Simulation summary

1. a-In–Ga–Zn–O with cation ratio In:Ga:Zn = 3:2:1, O atom (bonded to 2 In, 1 Ga and 1 Zn; 3.41 Å from the defect) at interstitial H (charge +1; as a hydroxyl; nearest metals Ga at 2.4 Å, In at 2.6 Å, Ga at 2.7 Å, Ga at 3.1 Å and Ga at 3.2 Å): HSE06 on r2SCAN geometries (remark: such values missed their lab check; a learned potential made the glass; includes a lasting rearrangement of the glass) ¹⁷O quadrupolar coupling constant C_Q -0.80 MHz
2. a-In–Ga–Zn–O with cation ratio In:Ga:Zn = 1:3:6, O atom (bonded to 1 In, 1 Ga and 1 Zn; 3.22 Å from the defect) at an O vacancy (charge 0; the missing O was bonded to 1 Ga and 2 Zn; nearest metals Zn at 1.3 Å, Ga at 1.6 Å, Ga at 2.8 Å, Zn at 2.9 Å and Zn at 3.4 Å): DFT (r2SCAN) (remark: such values missed their lab check; a learned potential made the glass) ¹⁷O quadrupolar coupling constant C_Q 4.57 MHz, quadrupole asymmetry parameter η 0.82
3. a-InZnO (In:Zn = 5:1), O atom (bonded to 2 In and 1 Zn; 3.07 Å from the defect) at an O vacancy (charge 0; the missing O was bonded to 3 In; nearest metals In at 1.6 Å, In at 1.9 Å, In at 2.1 Å, In at 3.6 Å and In at 3.6 Å): DFT (r2SCAN) (remark: such values missed their lab check; a learned potential made the glass) ¹⁷O quadrupolar coupling constant C_Q 2.25 MHz, quadrupole asymmetry parameter η 0.57
4. a-InGaO (In:Ga = 1:2), O atom (bonded to 3 Ga; 3.30 Å from the defect) at interstitial H (charge -1; as H on metal; nearest metals Ga at 1.5 Å, Ga at 2.8 Å, Ga at 3.0 Å, Ga at 3.3 Å and In at 3.4 Å): DFT (r2SCAN) (remark: such values missed their lab check; a learned potential made the glass; usually not the lowest form at this charge) ¹⁷O quadrupolar coupling constant C_Q 6.12 MHz, quadrupole asymmetry parameter η 0.36
5. a-GaZnO (Ga:Zn = 5:1), O atom (bonded to 3 Ga; 3.27 Å from the defect) at interstitial H (charge +1; as a hydroxyl; nearest metals Ga at 2.3 Å, Zn at 2.3 Å, Ga at 2.6 Å, Ga at 2.7 Å and Ga at 2.8 Å): HSE06 on r2SCAN geometries (remark: such values missed their lab check; a learned potential made the glass; includes a lasting rearrangement of the glass) ¹⁷O quadrupolar coupling constant C_Q 4.41 MHz
6. a-InGaZnO4 obtained at a quenching rate of 270 K ps⁻¹, O atom (bonded to 3 In and 1 Ga; to 2 In and 1 Ga without the defect; 3.63 Å from the defect) at an O vacancy with one H 3.6 Å away (charge -1; as H on metal; the missing O was bonded to 2 In and 1 Ga; the metals nearest to the vacant site are Zn at 1.5 Å, In at 1.9 Å, Zn at 2.1 Å, Zn at 2.6 Å and Ga at 3.0 Å): DFT (r2SCAN) (remark: such values missed their lab check; a learned potential made the glass; metals trap two of the electrons, and in HSE06 such forms are almost never as stable as charge +1; includes a lasting rearrangement of the glass) ¹⁷O quadrupolar coupling constant C_Q 4.27 MHz, quadrupole asymmetry parameter η 0.46
7. amorphous In-Ga-Zn oxide (In:Ga:Zn = 1:4:1), O atom (bonded to 2 Ga and 1 Zn; to 3 Ga and 1 Zn without the defect; 3.37 Å from the defect) at an O vacancy holding one H (charge -1; as H on metal; the missing O was bonded to 1 In, 2 Ga and 1 Zn; nearest metals Ga at 1.7 Å, Zn at 2.1 Å, In at 2.3 Å, Ga at 2.6 Å and Ga at 3.4 Å): HSE06 on r2SCAN geometries (remark: such values missed their lab check; a learned potential made the glass; metals trap two of the electrons, and in HSE06 such forms are almost never as stable as charge +1; includes a lasting rearrangement of the glass; the sign means little, as η is near 1) ¹⁷O quadrupolar coupling constant C_Q 3.90 MHz
8. a-GaZnO (Ga:Zn = 2:1), O atom (bonded to 2 Ga; to 2 Ga and 1 Zn without the defect; 1.78 Å from the defect) at interstitial H (charge +1; as a hydroxyl; nearest metals Ga at 2.4 Å, Ga at 2.4 Å, Ga at 2.6 Å, Ga at 2.9 Å and Ga at 2.9 Å): HSE06 on r2SCAN geometries (remark: such values missed their lab check; a learned potential made the glass; includes a lasting rearrangement of the glass) ¹⁷O quadrupolar coupling constant C_Q 4.88 MHz
9. amorphous Ga-Zn oxide (Ga:Zn = 1:1), O atom (bonded to 2 Ga and 1 Zn; 2.32 Å from the defect) at an O vacancy holding one H (charge -1; as H on metal; the missing O was bonded to 1 Ga and 3 Zn; nearest metals Zn at 1.7 Å, Ga at 1.7 Å, Zn at 1.8 Å, Zn at 2.1 Å and Zn at 3.7 Å): LAK on r2SCAN geometries (remark: such values missed their lab check; a learned potential made the glass; it may ionize in a larger cell; metals trap two of the electrons) ¹⁷O quadrupolar coupling constant C_Q 5.02 MHz
10. amorphous In-Ga-Zn oxide (In:Ga:Zn = 2:1:3), O atom (bonded to 3 In and 1 Zn; to 2 In and 2 Zn without the defect; 2.79 Å from the defect) at an O vacancy with one H 3.6 Å away (charge -1; as H on metal; the missing O was bonded to 1 In, 2 Ga and 1 Zn; the metals nearest to the vacant site are Ga at 1.3 Å, In at 1.7 Å, Zn at 2.7 Å, Ga at 3.1 Å and Zn at 3.3 Å): LAK on r2SCAN geometries (remark: such values missed their lab check; a learned potential made the glass; metals trap two of the electrons, and in HSE06 such forms are almost never as stable as charge +1) ¹⁷O quadrupolar coupling constant C_Q 2.38 MHz
11. a-InZnO (In:Zn = 1:5), O atom (bonded to 1 In and 3 Zn; 3.78 Å from the defect) at an O vacancy holding one H (charge +1; as H on metal; the missing O was bonded to 2 In and 2 Zn; nearest metals Zn at 2.0 Å, Zn at 2.0 Å, In at 2.2 Å, In at 2.9 Å and Zn at 3.2 Å): LAK on r2SCAN geometries (remark: such values missed their lab check; a learned potential made the glass) ¹⁷O quadrupolar coupling constant C_Q 2.62 MHz
12. a-InGaO (In:Ga = 1:1), O atom (bonded to 1 In and 3 Ga at 1.97 to 2.28 Å), pristine, quenched model 6: DFT (r2SCAN) (remark: such values missed their lab check; a learned potential made the glass) ¹⁷O quadrupolar coupling constant C_Q 3.73 MHz, quadrupole asymmetry parameter η 0.28
13. a-InGaO (In:Ga = 2:1), O atom (bonded to 3 In and 1 Ga; 2.71 Å from the defect) at interstitial H (charge -1; as H on metal; nearest metals Ga at 1.7 Å, In at 2.2 Å, In at 2.8 Å, Ga at 2.9 Å and Ga at 3.1 Å): HSE06 on r2SCAN geometries (remark: such values missed their lab check; a learned potential made the glass; the structure isn't a minimum in HSE06; usually not the lowest form at this charge) ¹⁷O quadrupolar coupling constant C_Q -3.34 MHz
14. a-In–Ga–Zn–O with cation ratio In:Ga:Zn = 5:1:6, O atom (bonded to 1 In and 3 Zn; 3.29 Å from the defect) at interstitial H (charge -1; as a hydroxyl; nearest metals In at 2.6 Å, In at 2.6 Å, In at 2.6 Å, Ga at 2.7 Å and Zn at 2.9 Å): LAK on r2SCAN geometries (remark: such values missed their lab check; a learned potential made the glass; it may ionize in a larger cell; metals trap two of the electrons, and in HSE06 such forms are almost never as stable as charge +1; includes a lasting rearrangement of the glass) ¹⁷O quadrupolar coupling constant C_Q 2.09 MHz
15. amorphous Ga2O3, O atom (bonded to 3 Ga; 2.55 Å from the defect) at an O vacancy holding one H (charge -1; as H on metal; the missing O was bonded to 3 Ga; nearest metals Ga at 1.5 Å, Ga at 1.8 Å, Ga at 2.2 Å, Ga at 3.3 Å and Ga at 3.4 Å): HSE06 on r2SCAN geometries (remark: such values missed their lab check; a learned potential made the glass; metals trap two of the electrons) ¹⁷O quadrupolar coupling constant C_Q 4.64 MHz
16. amorphous In-Ga-Zn oxide (In:Ga:Zn = 10:1:1), O atom (bonded to 4 In; 2.85 Å from the defect) at interstitial H (charge -1; as H on metal; nearest metals In at 1.8 Å, In at 2.6 Å, In at 2.9 Å, In at 3.0 Å and In at 3.1 Å): HSE06 on r2SCAN geometries (remark: such values missed their lab check; a learned potential made the glass; the structure isn't a minimum in HSE06; usually not the lowest form at this charge) ¹⁷O quadrupolar coupling constant C_Q 3.54 MHz
17. a-InZnO (In:Zn = 2:1), O atom (neighbours Zn at 2.16 Å (which has 5 O), In at 2.27 Å (6 O), In at 2.28 Å (5 O), In at 2.28 Å (5 O), In at 2.34 Å (5 O); 2.38 Å from the defect) at an O vacancy holding one H (charge +1; as H on metal; the missing O was bonded to 3 In; nearest metals In at 2.0 Å, In at 2.3 Å, In at 2.4 Å, In at 3.1 Å and In at 3.2 Å): LAK on r2SCAN geometries (remark: such values missed their lab check; a learned potential made the glass; the structure isn't a minimum in HSE06; the sign means little, as η is near 1) ¹⁷O quadrupolar coupling constant C_Q 1.69 MHz, quadrupole asymmetry parameter η 0.94
18. a-In–Ga–Zn–O with cation ratio In:Ga:Zn = 5:1:3, O atom (bonded to 1 Ga and 3 Zn at 1.87 to 2.08 Å), pristine, quenched model 5: HSE06 on r2SCAN geometries (remark: such values missed their lab check; a learned potential made the glass) ¹⁷O quadrupolar coupling constant C_Q 3.01 MHz
19. a-In–Ga–Zn–O with cation ratio In:Ga:Zn = 2:1:1, O atom (bonded to 3 In; 3.48 Å from the defect) at an O vacancy holding one H (charge -1; as H on metal; the missing O was bonded to 1 In, 1 Ga and 1 Zn; nearest metals Ga at 1.5 Å, In at 1.9 Å, Zn at 2.4 Å, Ga at 3.4 Å and Ga at 3.6 Å): DFT (r2SCAN) (remark: such values missed their lab check; a learned potential made the glass; it may ionize in a larger cell; metals trap two of the electrons, and in HSE06 such forms are almost never as stable as charge +1) ¹⁷O quadrupolar coupling constant C_Q 3.65 MHz, quadrupole asymmetry parameter η 0.36
20. a-GaZnO (Ga:Zn = 1:5), O atom (bonded to 4 Zn; 3.87 Å from the defect) at an O vacancy holding two H (charge +2; as one H on metal and a hydroxyl; the missing O was bonded to 4 Zn; nearest metals Zn at 1.9 Å, Zn at 2.0 Å, Zn at 2.4 Å, Zn at 2.7 Å and Zn at 3.5 Å): DFT (r2SCAN) (remark: such values missed their lab check; a learned potential made the glass) ¹⁷O quadrupolar coupling constant C_Q -2.76 MHz, quadrupole asymmetry parameter η 0.88
21. a-GaZnO (Ga:Zn = 1:2), O atom (bonded to 1 Ga and 3 Zn; 3.68 Å from the defect) at interstitial H (charge -1; as H on metal; nearest metals Zn at 1.7 Å, Ga at 1.8 Å, Ga at 2.7 Å, Zn at 2.8 Å and Zn at 3.0 Å): HSE06 on r2SCAN geometries (remark: such values missed their lab check; a learned potential made the glass; usually not the lowest form at this charge; includes a lasting rearrangement of the glass) ¹⁷O quadrupolar coupling constant C_Q -2.71 MHz
22. a-InZnO (In:Zn = 1:2), O atom (bonded to 2 In and 2 Zn; 3.26 Å from the defect) at an O vacancy (charge 0; the missing O was bonded to 5 Zn; nearest metals Zn at 1.7 Å, Zn at 1.8 Å, Zn at 2.0 Å, Zn at 2.1 Å and Zn at 2.5 Å): LAK on r2SCAN geometries (remark: such values missed their lab check; a learned potential made the glass; it may ionize in a larger cell) ¹⁷O quadrupolar coupling constant C_Q -2.12 MHz
23. a-InGaO (In:Ga = 1:5), O atom (bonded to 1 In and 2 Ga; 3.47 Å from the defect) at an O vacancy holding one H (charge -1; as H on metal; the missing O was bonded to 4 Ga; nearest metals Ga at 1.4 Å, Ga at 1.8 Å, Ga at 2.3 Å, Ga at 2.5 Å and Ga at 3.3 Å): LAK on r2SCAN geometries (remark: such values missed their lab check; a learned potential made the glass; it may ionize in a larger cell; metals trap two of the electrons, and in HSE06 such forms are almost never as stable as charge +1) ¹⁷O quadrupolar coupling constant C_Q 5.75 MHz
24. a-In–Ga–Zn–O with cation ratio In:Ga:Zn = 2:3:1, O atom (bonded to 2 In and 1 Ga; 3.60 Å from the defect) at an O vacancy holding two H (charge +2; as one H on metal and a hydroxyl; the missing O was bonded to 1 In and 2 Ga; nearest metals Ga at 1.8 Å, In at 2.2 Å, Ga at 2.5 Å, Ga at 3.4 Å and Ga at 3.8 Å): HSE06 on r2SCAN geometries (remark: such values missed their lab check; a learned potential made the glass) ¹⁷O quadrupolar coupling constant C_Q 4.82 MHz
25. a-InGaO (In:Ga = 3:1), O atom (bonded to 3 In and 1 Ga; 2.66 Å from the defect) at interstitial H (charge +1; as a hydroxyl; nearest metals Ga at 2.2 Å, In at 2.6 Å, In at 2.6 Å, In at 2.7 Å and In at 2.7 Å): HSE06 on r2SCAN geometries (remark: such values missed their lab check; a learned potential made the glass) ¹⁷O quadrupolar coupling constant C_Q 2.75 MHz
26. a-In–Ga–Zn–O with cation ratio In:Ga:Zn = 1:3:2, O atom (bonded to 2 In and 2 Ga at 1.86 to 2.35 Å), pristine, quenched model 6: DFT (r2SCAN) (remark: such values missed their lab check; a learned potential made the glass) ¹⁷O quadrupolar coupling constant C_Q -3.33 MHz, quadrupole asymmetry parameter η 0.85
27. a-InZnO (In:Zn = 1:1), O atom (bonded to 1 In and 3 Zn at 1.93 to 2.15 Å), pristine, quenched model 7: HSE06 on r2SCAN geometries (remark: such values missed their lab check; a learned potential made the glass) ¹⁷O quadrupolar coupling constant C_Q -1.98 MHz
28. a-In–Ga–Zn–O with cation ratio In:Ga:Zn = 3:1:2, O atom (bonded to 1 In, 1 Ga and 1 Zn; 2.15 Å from the defect) at interstitial H (charge +1; as a hydroxyl; nearest metals Zn at 2.4 Å, In at 2.5 Å, Zn at 2.7 Å, In at 2.8 Å and Ga at 2.8 Å): DFT (r2SCAN) (remark: such values missed their lab check; a learned potential made the glass; the sign means little, as η is near 1) ¹⁷O quadrupolar coupling constant C_Q 3.88 MHz, quadrupole asymmetry parameter η 0.97
29. amorphous In-Ga-Zn oxide (In:Ga:Zn = 2:1:2), O atom (bonded to 1 In, 1 Ga and 2 Zn; 3.80 Å from the defect) at interstitial H (charge +1; as a hydroxyl; nearest metals Zn at 2.5 Å, Zn at 2.5 Å, Ga at 2.5 Å, In at 2.7 Å and In at 3.2 Å): LAK on r2SCAN geometries (remark: such values missed their lab check; a learned potential made the glass) ¹⁷O quadrupolar coupling constant C_Q -2.77 MHz
30. a-In–Ga–Zn–O with cation ratio In:Ga:Zn = 3:1:1, O atom (bonded to 4 In; 3.49 Å from the defect) at an O vacancy with one H 2.8 Å away (charge -1; as H on metal; the missing O was bonded to 3 In and 1 Ga; the metals nearest to the vacant site are Ga at 1.4 Å, In at 2.0 Å, In at 2.5 Å, In at 3.6 Å and Ga at 3.9 Å): HSE06 on r2SCAN geometries (remark: such values missed their lab check; a learned potential made the glass; metals trap two of the electrons, and in HSE06 such forms are almost never as stable as charge +1) ¹⁷O quadrupolar coupling constant C_Q -3.24 MHz